{"compound": "Ge dangling bond (backed by three O) after Br addition, near the GeO2/Ge(001) interface", "system": "d_int = 3.6 Å (in a-GeO2, from interface #2)", "method": "HSE", "remark": "one site in one model", "M_tot (spin) for charge state 0 [Bohr magnetons]": 0.00, "d(Br–Ge), shortest bond of the Br atom, q = 0 [Å]": 2.226, "q_IAO(Br), charge state 0 [e]": -0.14}
{"compound": "CO adsorbed on Hf/N-terminated HfN(100)", "method": "RPBE//rev-vdW-DF2", "remark": "the same calculation in rev-vdW-DF2 missed its lab check on binding energies", "Gibbs adsorption energy within the harmonic approximation at 200 °C and 10 Pa [eV]": 0.26, "Gibbs adsorption energy within the harmonic approximation at 300 °C and 10 Pa [eV]": 0.48, "Gibbs adsorption energy within the harmonic approximation at 400 °C and 10 Pa [eV]": 0.70}
{"compound": "amorphous mixed oxide of indium, gallium and zinc in the atomic proportions 2:3:1", "system": "Zn atom (bonded to 3 O; to 4 O without the defect; 1.77 Å from the defect) at an O vacancy (charge 0; the missing O was bonded to 1 In, 1 Ga and 2 Zn; nearest metals Ga at 1.3 Å, Zn at 1.8 Å, Zn at 1.9 Å, In at 2.4 Å and In at 3.3 Å)", "method": "r²SCAN", "remark": "not checked against measurements; a learned potential made the glass; with the core hole its sign may differ", "initial-state Zn 1s core-level shift (CLS) from the mean Zn binding energy in the defect-free film [eV]": 0.60, "initial-state Zn 1s core-level shift (CLS) from the same atom's binding energy in the pristine structure [eV]": 0.74}
{"compound": "bare hex-La2O3(0001)", "system": "ordered monolayer of the sulfonic acid C4H10O3S (R-SO3H → RSO3* + H*, R = butyl, H* on a surface anion)", "method": "rev-vdW-DF2", "remark": "not checked against measurements; a small difference, which magnifies errors; at one density or more, includes a rearrangement of the surface", "ΔE_rxn per additional molecule for a coverage change from 2.99 to 3.74 nm⁻² (exothermic if negative) [eV]": -2.9, "ΔE_rxn per additional molecule for a coverage change from 3.74 to 4.99 nm⁻² (exothermic if negative) [eV]": -0.7}
{"compound": "sapphire (Al2O3)", "system": "Mg_Al–Y_Al, charge -1, atom: Mg with 6 O at 1.92 to 2.11 Å, part of the defect", "method": "HSE06 ΔSCF on r²SCAN geometries", "remark": "such values missed their lab check, which had only other elements; the frozen core may make Mg's shifts 10 to 20% too large", "Mg 2p core-level binding energy shift relative to substitutional Mg on the Al site in charge state -1 [eV]": 0.03}
{"compound": "rock-salt PbSe", "space_group": "Fm-3m", "system": "Sn on Se's site", "method": "r²SCAN+rVV10 with HSE06 band edges", "remark": "a lower state may be missing; a charge may not be stable; this method missed its lab check on levels", "ZPL position for electron capture by a center of charge -1 [eV]": 0.41}
{"compound": "Ni(CH2CHCH2)Cp adsorbed on Si-terminated NiSi2(111) precovered with 5.2 CH2CHCH2 per nm²", "system": "supercell area of 1.15 nm²", "method": "r²SCAN+rVV10//rev-vdW-DF2", "remark": "the same calculation in rev-vdW-DF2 missed its lab check on clean surfaces; the search may have missed a lower arrangement of the layer", "E_f vs. gas-phase Ni(CH2CHCH2)Cp [eV]": -0.64}
{"compound": "amorphous Ga-Zn oxide (Ga:Zn = 1:1)", "system": "O atom (bonded to 3 Ga at 1.86 to 1.94 Å), defect-free, quenched sample 4", "method": "r²SCAN with semicore states", "remark": "such values missed their lab check; a learned potential made the glass", "C_Q(¹⁷O) [MHz]": 5.71}
{"compound": "bare Al(111)", "system": "surface Al atom (bonded to 9 Al, and to W of the adsorbate; level with the adsorbate-free surface's top heavy atom) beside intact adsorbed WF6, coverage 0.91 per nm²", "method": "PBEsol ΔSCF on r²SCAN+rVV10 geometries", "remark": "its lab check passed, but had no case like this; partly dissociated, with a bond stretched by over 18%; at best metastable, as a reacted form is lower", "Al 2p3/2 core-level binding energy relative to E_F (calibrated against one experimental peak) [eV]": 72.37, "E_B(Al 2p3/2) − E_B(substrate Al 2p3/2) [eV]": -0.28}
{"compound": "elementary step CH3CH(CH3)OH* ⟶ CH3CH(CH3)O* + H* on a Ru(0001) surface precovered with 1,5-cyclooctadiene at 1.3 nm⁻²", "system": "1.59 nm² cell, cod: 1,5-cyclooctadiene", "method": "harmonic transition-state theory on rev-vdW-DF2", "remark": "this method missed its lab check on clean surfaces' barriers; may be too fast, as any rise to the separated fragments isn't counted", "log10 of the forward rate constant in s⁻¹ at 200 °C": 9.3, "log10 of the forward rate constant in s⁻¹ at 300 °C": 10.0, "log10 of the forward rate constant in s⁻¹ at 400 °C": 10.4}
{"compound": "gaseous MoF2(NH2)", "system": "name: amidodifluoromolybdenum", "method": "binary-encounter-Bethe (BEB) theory on G0W0 levels//ωB97X-D3(BJ)", "remark": "not checked against measurements", "electron-impact TICS at 70 eV [Å²]": 10.1, "electron-impact TICS at 100 eV [Å²]": 10.3, "electron-impact TICS at 200 eV [Å²]": 8.83, "electron-impact TICS at 500 eV [Å²]": 5.54, "electron-impact TICS at 1000 eV [Å²]": 3.45}
{"compound": "the reaction AlI3* → AlI2* + I* on Al-terminated Al3Ti(110) precovered with 17.1 Al per nm²", "system": "1.4 nm² cell", "method": "harmonic transition-state theory on RPBE//rev-vdW-DF2", "remark": "may be too fast, as any rise to the separated fragments isn't counted", "log10 of the reaction probability per gas-surface collision at 300 °C": -0.4}
{"compound": "MFM capacitor at V = 0 (film: Pca21 ZrO2 (001), both electrodes: ZrN (111) with N termination)", "system": "8 cation planes thick, rock-salt ZrN strained to fit the film, single domain, polarization counted from cubic fluorite", "method": "PBEsol on r²SCAN+rVV10 geometries", "remark": "the same calculation in HSE06 missed its lab check; the electrode is strained by up to 6.2%; an electrode reconstructed; an interface reacted", "conduction-band offset from the electrode Fermi level (P away from the interface) [eV]": 1.86, "electron barrier height for polarization directed toward the interface [eV]": 1.28, "hole barrier height for polarization directed away from the interface [eV]": 2.04, "hole barrier height for polarization directed toward the interface [eV]": 2.62}
{"compound": "bare, distorted (100) surface of cubic TaN", "system": "C atom (bonded to H and 2 C; C-C 1.40 to 1.46 Å) of intact adsorbed Pt(MeCp)Me3, coverage 0.65 × 10¹⁴ cm⁻²", "method": "PBEsol ΔSCF on r²SCAN+rVV10 geometries", "remark": "not checked against measurements; the thin slab distorts; the surface is metastable, as it has a lower form; partly dissociated, with a bond stretched by over 18%; the slab is probably too thin, so it may be 0.4 eV off", "core-level C 1s binding-energy shift (relative to C bonded to H, 2 C and Pt in gaseous Pt(MeCp)Me3, 1.41, 1.43 and 2.33 Å from its heavy neighbours, after adding the adsorbate-free surface's work function) [eV]": -2.23}
{"compound": "substitutional B on the Si site with added H near the SiO2/Si(001) interface", "system": "in the silicon, 0.6 Å away from interface 1", "method": "HSE", "remark": "one site in one model; one charge is only metastable; this method missed its lab check", "E_t − E_v (+1/0), Si [eV]": -1.60, "E_t − E_v (0/-1), Si [eV]": 3.26, "E_t − E_v (0/-2), Si [eV]": 2.15}
{"compound": "bare Pd(111)", "system": "O atom (in C6H5CoO; bonded to C) of the adsorbed product of the step CoCp(CO)2 → Co(C5H5)(CO)* + CO*, coverage 0.95 per nm²", "method": "r²SCAN+rVV10", "remark": "may be in another magnetic state; the product may have lower forms", "internuclear distance of the oxygen-carbon bond [Å]": 1.18, "height above the topmost non-hydrogen atom of the adsorbate-free surface [Å]": 2.6}
{"compound": "gaseous GaOBr", "system": "name: bromooxogallium", "method": "G0W0@ωB97X-D3(BJ)//ωB97X-D3(BJ)", "remark": "not checked against measurements", "E_B of occupied level 2 (numbered from the HOMO, degenerate levels grouped) [eV]": 11.9, "E_B of occupied level 3 (numbered from the HOMO, degenerate levels grouped) [eV]": 12.5, "E_B of occupied level 4 (numbered from the HOMO, degenerate levels grouped) [eV]": 15.2, "E_B of occupied level 5 (numbered from the HOMO, degenerate levels grouped) [eV]": 25.3, "E_B of occupied level 6 (numbered from the HOMO, degenerate levels grouped) [eV]": 25.7, "E_B of occupied level 7 (numbered from the HOMO, degenerate levels grouped) [eV]": 28.1}
{"compound": "Al-site In near the a-Al2O3/a-InGa3Zn2O8 interface", "system": "site in the amorphous Al2O3 film, 2.3 Å off interface 2, CN = 4 (O)", "method": "TASK", "remark": "one site in one model; a metastable level in HSE06; the glass itself may hold the carrier; involves a charge at which the stack's own anions bond to each other; the same calculation in HSE06 missed its lab check", "+2/+1 trap level above the valence band edge of amorphous InGa3Zn2O8 [eV]": 0.35}
{"compound": "reaction Al(Me-amd)Cl2* → Al(Me-amd)Cl* + Cl* on Al-terminated Ni2Al3(10-11)", "system": "Me-amd: N,N'-dimethylacetamidinate", "method": "rev-vdW-DF2", "remark": "this method missed its lab check; the barrier may be far too high, as the path may not begin at the reactant's lowest pose", "E_TS − E_IS, with the adsorbed reactant as initial state [eV]": 0.55, "saddle-point energy with respect to the gaseous reactant [eV]": -2.16}
{"compound": "In at the coincidence interface of Ru(0001) with β-Si3N4(0001)", "system": "area per solute 1.58 nm², supercell with 25:3 surface cells, rotation angle 30°, in-plane strains in Si3N4 of 2.6% and 2.6%", "method": "RPBE", "remark": "the same calculation in r2SCAN missed its lab check; an idealized interface, with no sites tried inside the Si3N4; the fracture surfaces are metastable", "free-surface minus interface segregation energy per solute atom (Rice-Wang, negative = embrittling), with the solute on the Ru fracture surface [eV]": -0.98}
{"compound": "a single Cr adatom at a close-packed step of Ag(100)", "method": "transition-state theory on RPBE with r²SCAN+rVV10's prefactor", "remark": "the same calculation in r2SCAN+rVV10 missed its lab check on barriers", "rate constant k(25 °C) per path for hops along the step's lower edge [s⁻¹]": 9e+07, "rate constant k(100 °C) per path for hops along the step's lower edge [s⁻¹]": 7.4e+08, "rate constant k(250 °C) per path for hops along the step's lower edge [s⁻¹]": 8.2e+09, "rate constant k(400 °C) per path for hops along the step's lower edge [s⁻¹]": 3.1e+10}
{"compound": "bulk SnF4", "space_group": "I4/mmm", "system": "etch reaction SnF4(s) + 4 HI(g) → SnI4(g) + 4 HF(g)", "method": "RPBE//r²SCAN+rVV10", "remark": "only r2SCAN+rVV10 has a lab check's verdict", "overall reaction energy, normalized per atom removed [eV]": -2.13}
{"compound": "(100) germanium with a 2×1 dimer reconstruction and every dimer atom singly F-terminated", "system": "etch step (*Ge)2GeF2 + H2O(g) → (*Ge)GeF2(OH) + *GeH (H2O breaking the Ge-Ge back bond; once the site has reacted with 1 F2), cell area 1.28 nm²", "method": "r²SCAN+rVV10", "zero-point vibrational energy (ZPVE) correction to the barrier height from the adsorbed state [eV]": -0.15, "ΔZPE (separated reactants → TS) [eV]": -0.06, "change in zero-point energy upon adsorption, before reaction [eV]": 0.09, "ZPE(product) − ZPE(separated reactants) [eV]": 0.01}
{"compound": "amorphous GaZnO_x (Ga/Zn = 1/5)", "system": "O atom (bonded to 1 Ga and 2 Zn; 3.10 Å from the defect) at an O vacancy holding two H (charge 0; as two H on metals; the missing O was bonded to 1 Ga and 3 Zn; nearest metals Ga at 1.8 Å, Zn at 2.0 Å, Zn at 2.7 Å, Zn at 2.8 Å and Zn at 3.1 Å)", "method": "HSE06 on r²SCAN geometries", "remark": "such values missed their lab check; a learned potential made the glass", "C_Q(¹⁷O) [MHz]": 3.73}